Computed values

Q: What does DFT-PBEsol give for CoGeNi3Si [P3m1]?
A: The mass density is 8.506 g/cm³, the mean distance to the closest neighbouring atom is 2.320 Å, the a-axis lattice constant is 3.901 Å, the cell length c is 4.974 Å and the average Co-site bond length (14 nearest neighbors) is 2.558 Å.

Task: estimate the DFT-PBEsol result for CaAl2HfO6 [Pmma] (Pmma order with 67% unlike pairs).
Answer: mass density 6.250 g/cm³, mean distance to the closest neighbouring atom 1.935 Å, a-axis lattice constant 7.338 Å, lattice parameter b 5.181 Å and cell length c 5.152 Å

In the lab, Ta0.5Hf0.5C (alloy, rock salt, Fm-3m) shows a density of 13.6 g/cm³ (X-ray diffraction).
Q: What does DFT-PBEsol give for HfTaC2 [R-3m]?
A: The mass density is 13.75 g/cm³, the mean distance to the closest neighbouring atom is 2.248 Å, the a-axis lattice constant is 3.195 Å, the cell length c is 15.72 Å and the average Hf-site bond length (6 nearest neighbors) is 2.292 Å.

Task: estimate the DFT (r2SCAN) result for Cu2O3 [Pn-3m].
Answer: mass density 5.803 g/cm³, mean distance to the closest neighbouring atom 2.011 Å, a-axis lattice constant 4.645 Å and average Cu-site bond length (6 nearest neighbors) 2.011 Å

When Cl2Mg (R-3m) is measured, the density is 2.3 g/cm³ (298 K) and a = 3.641 Å (CdCl2 type).
Task: estimate the rVV10 result for α-Cl2Mg [R-3m].
Answer: mass density 2.351 g/cm³, mean distance to the closest neighbouring atom 2.522 Å, a-axis lattice constant 3.658 Å, cell length c 17.41 Å and average Mg-site bond length (6 nearest neighbors) 2.522 Å

As measured, NW (hexagonal, P-6m2) has a density of 15940 kg/m³.
Task: estimate the DFT-PBE result for NW [P63/mmc].
Answer: mass density 16.04 g/cm³, mean distance to the closest neighbouring atom 2.197 Å, a-axis lattice constant 2.852 Å, cell length c 5.816 Å and average W-site bond length (6 nearest neighbors) 2.197 Å

Task: estimate the DFT-PBEsol result for CrMnP2 [Pnnm].
Answer: mass density 5.940 g/cm³, mean distance to the closest neighbouring atom 2.280 Å, a-axis lattice constant 5.244 Å, lattice parameter b 5.783 Å, cell length c 3.114 Å and average P-site bond length (6 nearest neighbors) 2.288 Å

Task: estimate the DFT-PBEsol result for AuO4SbZn2 [P2/m].
Answer: mass density 7.747 g/cm³, mean distance to the closest neighbouring atom 2.054 Å, a-axis lattice constant 4.411 Å, lattice parameter b 5.637 Å, cell length c 4.441 Å and lattice parameter β (conventional cell) 94.74 degrees

As measured, Ga2O3 (α, R-3c) has a density of 6480 kg/m³.
Task: estimate the DFT-PBEsol result for Ga2O3 [Pbcn].
Answer: mass density 6.570 g/cm³, mean distance to the closest neighbouring atom 1.943 Å, a-axis lattice constant 7.367 Å, lattice parameter b 5.019 Å, cell length c 5.125 Å and average Ga-site bond length (6 nearest neighbors) 2.014 Å

When Al (phase not stated) is measured, the density is 2.7 g/cm³ (4.2 K, 99.7% purity).
Task: estimate the DFT-PBE result for dhcp Al.
Answer: mass density 2.717 g/cm³, mean distance to the closest neighbouring atom 2.838 Å, a-axis lattice constant 2.838 Å, cell length c 9.457 Å and d_min(Al–any atom) 2.838 Å

Task: estimate the DFT-PBE result for SnGeC14 [P-4m2].
Answer: mass density 4.862 g/cm³, mean distance to the closest neighbouring atom 1.672 Å, a-axis lattice constant 5.577 Å, cell length c 3.948 Å and average C-site bond length (4 nearest neighbors) 1.691 Å

Q: What does DFT (r2SCAN) give for MgHg2Zn2S5 [Imm2]?
A: The mass density is 5.280 g/cm³, the mean distance to the closest neighbouring atom is 2.393 Å, the a-axis lattice constant is 3.979 Å, the lattice parameter b is 20.12 Å, the cell length c is 5.629 Å and the average Mg-site bond length (4 nearest neighbors) is 2.429 Å.

Q: What does PBE+D3(BJ) give for AlAsB3N3 [Pmm2]?
A: The mass density is 2.087 g/cm³, the mean distance to the closest neighbouring atom is 1.512 Å, the a-axis lattice constant is 2.593 Å, the lattice parameter b is 6.831 Å, the cell length c is 7.920 Å and the avg. 1NN shell distance (As site) is 2.105 Å.

Task: estimate the DFT-PBEsol result for BaLu2Ti [P-6m2].
Answer: mass density 7.838 g/cm³, mean distance to the closest neighbouring atom 3.138 Å, a-axis lattice constant 3.394 Å, cell length c 11.37 Å and average Ti-site bond length (12 nearest neighbors) 3.223 Å

Task: estimate the rVV10 result for ordered TaSnS3Te0.5Se0.5 [P3m1].
Answer: mass density 5.909 g/cm³, mean distance to the closest neighbouring atom 2.597 Å, a-axis lattice constant 3.635 Å, cell length c 24.51 Å and avg. 1NN shell distance (Ta site) 2.568 Å

Q: What does DFT (r2SCAN) give for BaAl2TiO6 [R32]?
A: The mass density is 5.177 g/cm³, the mean distance to the closest neighbouring atom is 1.924 Å, the a-axis lattice constant is 5.284 Å, the cell length c is 13.34 Å and the average Ba-site bond length (3 nearest neighbors) is 2.458 Å.